Simulation summary

formula & symmetry & theory & remark & net magnetic moment μ [μB/atom] \\
\hline
C6H9AsO6 & R3c & r2SCAN & - & 0.00 \\
SbSc2Y & P4_2/n & r2SCAN+rVV10 & - & 0.23 \\
LaPdO3 & Pnma & r2SCANh & - & 0.15 \\
La4SbTe3 & I4/mmm & r2SCAN+rVV10 & - & 0.00 \\
Cd8Cu16MoSn7Te32 & I-42m & r2SCAN+rVV10 & the magnetic order is undecided & 0.03 \\
Al8Mo3 & C2/m & r2SCAN & - & 0.00 \\
Ga16Al16SbAs31 & Fmm2 & r2SCANh & - & 0.00 \\
Y4MgS2 & Cmcm & r2SCAN+rVV10 & the magnetic order is undecided & 0.07 \\